r2SCAN+rVV10 gives the reaction S-S + HBr → S-Br + H-S of one molecule with one S-S bond in amorphous GeS2 (at one 2.06 Å bond picked as typical, with the attacked S bonded to 1 S and 1 Ge, and the leaving S to 1 S and 1 Ge at an angle of 102° to the bond) (remark: a learned potential made the glass; the highest of 2 saddles; rough, as the saddle's unstable mode wasn't resolved; a higher saddle may lie on the way) a ΔE_ZPE at the TS (vs. free gas + empty glass) of 0.07 eV.
r2SCAN+rVV10 predicts that the reaction Si-O + HBr → Si-Br + H-O of one molecule with one Si-O bond in SiO₂ (amorphous, Si:OH = 6:1, model formula Si₃₆O₇₅H₆) (at one 1.64 Å bond picked for a low transition state, with the attacked Si bonded to 4 O, and the leaving O to 2 Si at an angle of 125° to the bond) (remark: the glass is a bond-switching model; the highest of 2 saddles; rough, as the saddle's unstable mode wasn't resolved; a higher saddle may lie on the way) has a ΔE_ZPE at the TS (vs. free gas + empty glass) of 0.14 eV.